1. amorphous GeS2, reaction S-S + HCl → S-Cl + H-S of one molecule with one S-S bond, at one 2.05 Å bond picked for a low transition state, with the attacked S bonded to 1 S and 1 Ge, and the leaving S to 1 S and 1 Ge at an angle of 100° to the bond, with the molecule beside it, before it reacts: r²SCAN+rVV10 (remark: a learned potential made the glass) net atomic charge on the attacked S (Bader) -0.31 e, net Bader charge on the departing S -0.33 e, q_Bader(Cl of the molecule) -0.31 e, transferred-H Bader charge 0.31 e